Calculated properties

Calculations on Rh interstitial in a-Ta3N5 (charge -1, Fermi level at mid-gap, mean over cells' lowest sites) with DD-PBE0 on r2SCAN geometries (remark: not checked against measurements; a learned potential made the glass; charge or spin leaves the guest in some cells) yield a solution energy (against a free Rh atom) of -4.40 eV.
Calculations on the reaction TiCpCl2* → TiCl2* + (Cp)* on Si-terminated TiSi(210) (axes b < c < a) with optB88-vdW//rev-vdW-DF2 (remark: this method puts whole depositions too far uphill) yield a reaction energy (each species adsorbed separately) of 0.58 eV.
With r2SCAN+rVV10, we obtain for the band of the bend of OH bonded to Si (mixed with the motion of the slab's own bonds; the 3rd highest in wavenumber of 3 such; one mode per cell) at the reacting site before the step O-H* + SiMe3(NMe2) → O-SiMe2(NMe2)* + CH4 on OH-terminated amorphous SiO2 (4.1 OH nm⁻²) (1.5 nm² cell) (remark: such values missed their lab check in r2SCAN+rVV10; one small patch, and a learned potential made the glass; less sure, as it couples to atoms that were held) a harmonic wavenumber of 832 cm-1.
Calculations on a Ga atom (bonded to 4 O; 2.44 Å from the defect) at interstitial H (charge -1; as a hydroxyl; nearest metals Ga at 2.4 Å, Ga at 2.4 Å, Zn at 2.6 Å, Ga at 3.2 Å and Ga at 3.3 Å) in amorphous InGaZnO4 cooled from the melt at 3 K/ps with r²SCAN (remark: such values missed their lab check; a learned potential made the glass; it may ionize in a larger cell; metals trap two of the electrons, and in HSE06 such forms are almost never as stable as charge +1) yield a quadrupole coupling C_Q of ⁷¹Ga of 19.5 MHz and a field-gradient asymmetry η of 0.62.
Calculations on the reaction Rh(CH2CHCHCH2)(Cp)* → Rh(CH2CHCHCH2)* + (Cp)* on Rh(111) precovered with 12.7 H per nm² (1.57 nm² cell) with rev-vdW-DF2 yield a Rh-C distance in the transition state (breaking bond) of 2.37 Å, a magnitude of the transition state's imaginary frequency (rigid slab) of 223 cm-1 and a net Bader charge on the adsorbate in the transition state of 0.17 e.
Calculations on thermal ALD of RuAl on Al/Ru-terminated RuAl(110) from Ru(EtCp)2, then Al(CH3)3 (doses: 10 Pa for 2 s then 100 Pa for 10 s, with 5 s purges) with a mean-field microkinetic model on rev-vdW-DF2 (worse than guessing on published processes) (remark: this model missed its lab check; the model has no sink for the precursor's carbon, so any that stays limits growth; no growth of RuAl, with solid C favoured; that may be false, as this functional puts deposition too far uphill) yield a net Al growth per cycle (400 °C) of 0.00 atoms/nm² and a net Ru growth per cycle (400 °C) of 0.00 atoms/nm².
With HSE, we obtain for the (Sn_Ga–Fe_Ga) defect complex in GaN (charge +1, spin 5/2, about Cs symmetry, nucleus: Ga with 4 N at 1.94 to 1.95 Å, 3.19 Å from the atom with the most spin, mean of 2 alike) a quadrupole coupling eQVzz/h of ⁶⁹Ga of -2.67 MHz, a field-gradient asymmetry η of 0.53, a net spin on the atom (in its Voronoi cell) of 0.009 electrons, a net s spin on the atom (in its PAW sphere) of 0.002 electrons, a net p spin on the atom (in its PAW sphere) of 0.004 electrons and a net d spin on the atom (in its PAW sphere) of 0.004 electrons.
Calculations on Mg at the coincidence interface of Rh(111) with two sheets of graphene (one solute atom per 0.81 nm², matched at 13:16 surface cells, rotated by 13.9°, graphene strained by -1.6% and -1.6%) with r2SCAN+rVV10 (remark: not checked against measurements; an idealized interface, with no sites tried inside the graphene; the host has moments that may be an artifact) yield a free-surface segregation energy from a substitutional site in bulk Rh (negative if bound) (solute on the Rh fracture surface) of -0.77 eV.
Calculations on InSb (F-43m) with C on 3.12% of the Sb sites (4.5×10²⁰ cm⁻³) (periodic array of neutral dopants, at the undoped r2SCAN+rVV10 lattice, no spin-orbit coupling) with LAK on r2SCAN geometries (remark: not checked against measurements) yield a shift on doping of the lowest level into which the conduction band edge splits of -0.230 eV, a spectral weight of the lowest level into which the conduction band edge splits of 82 %, a shift on doping of the second-lowest level into which the conduction band edge splits of 0.510 eV and a spectral weight of the second-lowest level into which the conduction band edge splits of 13 %.
Calculations on an ordered monolayer of the thiol C11H22S (R-SH → RS* + ½ H2, R = undec-10-enyl) on bare (111)-oriented aluminum surface (4.84 molecules per nm², 1 per cell) with rev-vdW-DF2 (remark: not checked against measurements) yield a work function of the uncoated surface of 4.32 eV.
Calculations on co-substituted layered hexagonal Al0.67Sc0.33N (no buckling allowed) with Hf at a cation fraction of 4.17% and C at an anion fraction of 4.17% (stress-free, one quasi-random Al30Sc16Hf2C2N46 cell) with r2SCAN+rVV10 (remark: not checked against measurements) yield a lattice constant a of 3.448 Å and a lattice constant c of 4.332 Å.
Calculations on a surface Si atom (bonded to 3 N, and to Cl of the adsorbate; 0.3 Å below the adsorbate-free surface's top heavy atom; Si-N 1.61 to 1.75 Å, Si-adsorbate Cl 2.24 Å; one of 2 alike) beside intact adsorbed TaCl5 on bare (0001)-oriented β-Si3N4 surface (coverage 0.67 per nm²) with PBEsol ΔSCF on r2SCAN+rVV10 geometries (remark: its lab check passed, but had no case like this; the surface is metastable, as it has a lower form; partly dissociated, with a bond stretched by over 18%) yield a core-level Si 2p3/2 binding energy (from the vacuum level of the adsorbate-free surface, calibrated to one measured line) of 106.89 eV and a core-level Si 2p3/2 binding-energy shift (relative to the substrate's own line) of 0.16 eV.
Calculations on the Mg_i defect in InAs (charge +2, no free-carrier scattering, 1e20 defects/cm³, 300 K, relaxation-time approximation) with r2SCAN + T-matrix and Boltzmann transport (remark: this method missed its lab check on dopants that give free carriers; the defect's scattering is probably a little low; the host's gap nearly or wholly closes in this functional) yield a phonon frequency (below which 50% of the heat is carried) of 0.96 THz and a phonon mean free path (below which 50% of the heat is carried) of 450 nm.
Calculations on the reaction HI* → H* + I* on Ru(0001) precovered with 1.3 dmpd per nm² (1.59 nm² cell, dmpd: 2,4-dimethylpentadienyl) with rev-vdW-DF2 (remark: this method missed its lab check on clean surfaces' barriers; an adsorbed state may be short-lived; the saddle is mainly another motion than the bond's breaking) yield an activation barrier from the adsorbed reactant of 0.24 eV.
With HSE06 on r2SCAN geometries, we obtain for an O atom (bonded to 2 In and 1 Ga; 3.02 Å from the defect) at an O vacancy holding one H (charge -1; as H on metal; the missing O was bonded to 1 In, 1 Ga and 1 Zn; nearest metals In at 1.8 Å, Zn at 2.1 Å, Ga at 2.3 Å, In at 3.2 Å and In at 3.3 Å) in amorphous phase of In-Ga-Zn-O with 2:3:1 cation stoichiometry (remark: such values missed their lab check; a learned potential made the glass; it may ionize in a larger cell; metals trap two of the electrons, and in HSE06 such forms are almost never as stable as charge +1; includes a lasting rearrangement of the glass) a quadrupole coupling C_Q of ¹⁷O of 3.63 MHz.
Calculations on gaseous W(iPr-amd)(C5Me5)(C3H9NSi) (C3H9NSi has SMILES C[Si](C)(C)[N-2]) (from the crystal with space group P21/c, 8 formula units per primitive cell) with r2SCAN on an unrelaxed geometry taken from a crystal yield an energy of the S = 1 state relative to the S = 0 state of 185 kJ/mol.
With r2SCAN-D4//rev-vdW-DF2, we obtain for solid Fe(C14H15)(C5Me5) (C14H15 has SMILES Cc1c2c(c(C)[c-]3cccc13)CCC2) (molecular crystal, space group P-1, 2 formula units per primitive cell) (remark: the same calculation in rev-vdW-DF2 missed its lab check on differences between like compounds; melting and decomposition are ignored; this method overstates metal-organics' vapor pressures, on average over tenfold) a log10 of the vapor pressure in Pa (25 °C) of -2.9, a log10 of the vapor pressure in Pa (125 °C) of 2.2, a log10 of the vapor pressure in Pa (175 °C) of 3.9, a log10 of the vapor pressure in Pa (225 °C) of 5.2 and a sublimation temperature at a vapor pressure of 1 Torr of 396 K.
With HSE06 on r2SCAN geometries, we obtain for an O atom (bonded to 2 In, 1 Ga and 1 Zn; to 1 In, 1 Ga and 1 Zn without the defect; 3.23 Å from the defect) at interstitial H (charge -1; as a hydroxyl; nearest metals In at 2.6 Å, In at 2.6 Å, In at 2.6 Å, Ga at 2.7 Å and Zn at 2.9 Å) in amorphous phase of In-Ga-Zn-O with 5:1:6 cation stoichiometry (remark: such values missed their lab check; a learned potential made the glass; it may ionize in a larger cell; metals trap two of the electrons, and in HSE06 such forms are almost never as stable as charge +1; includes a lasting rearrangement of the glass) a quadrupole coupling C_Q of ¹⁷O of 2.51 MHz.
With rev-vdW-DF2, we obtain for Nb in place of one N atom 2.1 Å below the TiN(100) surface (remark: metastable, as a structure with a displaced host atom lies over 1 eV lower) a height of Nb above the clean surface's top atoms of -2.49 Å, a displacement of Nb from the lattice site of 0.79 Å, a distance from Nb to the nearest Ti of 2.19 Å, a distance from Nb to the nearest N of 2.33 Å, a Bader charge of Nb of -0.19 e and a largest displacement of a host atom of 0.51 Å.
With r2SCAN with HSE06 band edges, we obtain for the Ti_In defect in cubic InAl3As4 in P-43m, #215 (an ordered alloy, in the growth that favours it most, with chemical potentials relative to the elements of -1.36 eV for Ti and 0 eV for In) (remark: not checked against measurements) a formation energy with Fermi level at valence band top (charge +1) of 0.74 eV, a formation energy with Fermi level at valence band top (charge 0) of 1.66 eV, a formation energy with Fermi level at valence band top (charge -1) of 3.32 eV and a formation energy with Fermi level in mid gap of 1.66 eV.
With r2SCAN+rVV10 on rev-vdW-DF2 geometries, we obtain for an ordered monolayer of the alkyne C10H18 (R-C≡CH → RCC* + ½ H2, R = octyl) on adsorbate-free NiAl(110) (3.46 molecules per nm², 2 per cell) (remark: this kind of calculation missed its lab check; such changes were mostly too negative) a change in work function on coating of -1.51 eV.
Calculations on the reaction Sn* + 4 F* + 3 H(Me2amd)(g) → Sn vacancy + SnF(Me2amd)3(g) + 3 HF(g) (Me2amd = N,N'-dimethylacetamidinate) at a top Sn atom (originally bonded to 5 O and 1 F) on SnO2(110) (rutile, fluorinated, F coverage 9.3 nm⁻²) (1.29 nm² cell) with r2SCAN+rVV10 (remark: this method missed its lab check on which materials etch; sensitive to the slab's thickness) yield an overall reaction energy per atom removed of 5.91 eV.
Calculations on a regular O atom (as a self-trapping site) near the interface of amorphous Al2O3 on amorphous InGaZn4O7 (5.6 Å into the amorphous InGaZn4O7 from interface 1, at a site bonded to 1 In + 2 Zn) with HSE (remark: one site in one model; shallow levels aren't counted) yield a stable charge with the Fermi level at the VBM of amorphous InGaZn4O7 of 1 e and a stable charge with the Fermi level at the CBM of amorphous InGaZn4O7 of 0.00 e.
Calculations on the reaction Al (second layer) + Si (top layer) → Al (top layer) + Si (second layer) (direct exchange between the top two layers; the two bonded atoms swap places directly, with no adatom or vacancy to help) on biaxially strained (+1.5%) clean Si(001)-(2×1) (2.44 nm² cell) with rev-vdW-DF2//r2SCAN+rVV10 (remark: not checked against measurements; a bare dimer is flat rather than buckled in some state; on this stretched face a flat dimer may be lower) yield a reverse barrier (largest rise from a minimum to a saddle) of 1.82 eV.
With RPBE//rev-vdW-DF2, we obtain for the reaction Al(CH3CH(CH2)CH3)(hfac)* → Al(CH3CH(CH2)CH3)* + hfac* on Al/Cu-terminated η2-CuAl(001) (axes b < c < a) (hfac: hexafluoroacetylacetonate) (remark: this method puts whole depositions too far uphill) a reaction energy (each species adsorbed separately) of 0.83 eV.
With r2SCAN+rVV10, we obtain for Hf0.5Zr0.5O2:Sc,F (Pbcn, Sc cation fraction 3.12%, F anion fraction 1.56%) (stress-free, one quasi-random Zr16Hf15ScO63F cell) a mean Bader charge of Sc of 2.15 e, a mean Bader charge of Hf of 2.74 e, a mean Bader charge of Zr of 2.70 e, a mean Bader charge of O of -1.36 e and a mean Bader charge of F of -0.82 e.
With HSE06-D3(BJ)//r2SCAN+rVV10, we obtain for the etch step *ZrF4 + HCl(g) → *ZrF4-Cl + H (on 1 O), where Cl is shared with Zr (HCl splitting its H-Cl bond) on monoclinic ZrO2(-111) fluorinated to 18.0 F nm⁻² (at a site with one Zr that starts bonded to O at 1.97, O at 1.99, O at 2.24, F at 2.02, F at 2.07, F at 2.16 and F at 2.36 Å, 1.33 nm² cell) (remark: not checked against measurements; the product is barely a minimum; the surface is metastable, as it has a lower form) a reaction energy (from the separated reactants to the product) of 1.05 eV.
With PBEsol on rescaled r2SCAN geometries, we obtain for helium hopping between interstitial positions in cubic CoSi2 in Fm-3m, #225 (on the way He takes a site of Co and pushes that atom out) (remark: not checked against measurements) a migration barrier for diffusion in three dimensions (without zero-point energy) of 2.47 eV and a migration barrier for diffusion in three dimensions (with zero-point energy from r2SCAN) of 2.46 eV.
With GGA-PBEsol, we obtain for a single Nb adatom on Ag(111) (unreacted with the surface) (remark: the same calculation in r2SCAN+rVV10 missed its lab check; the program warned about an electronic state) a binding energy against the free atom (positive if bound) of 3.09 eV.
With HSE, we obtain for Re_i (intralayer) in free-standing monolayer 2H-WSe2 (remark: the same atoms are lower as another defect; such sites, shapes and spins missed their lab check) a net spin moment (charge +2) of 1 μB, a distance from the Re atom to its nearest neighbour, Se (charge +2) of 2.48 Å, a Bader charge of the Re atom (charge +2) of 0.46 e, a net spin moment (charge +1) of 0.0 μB, a distance from the Re atom to its nearest neighbour, Se (charge +1) of 2.47 Å and a Bader charge of the Re atom (charge +1) of 0.46 e.
With r²SCAN, we obtain for an O atom (bonded to 3 In at 2.07 to 2.16 Å) in amorphous In-Ga oxide (In:Ga = 1:1) (defect-free, quenched sample 8) (remark: such values missed their lab check; a learned potential made the glass; the sign means little, as η is near 1) a quadrupole coupling C_Q of ¹⁷O of 2.93 MHz and a field-gradient asymmetry η of 1.
With r2SCAN on HSE06 geometries, we obtain for the Fe_In defect in InP (charge -1, spin 2, about D2d symmetry, nucleus: P with 4 In at 2.56 to 2.57 Å, 6.42 Å from the atom with the most spin, mean of 8 alike) (remark: the isotropic part lacks core polarization) an isotropic ³¹P hyperfine coupling a of 4.83 MHz and an axial ³¹P hyperfine coupling b (A∥ = a + 2b) of 0.66 MHz.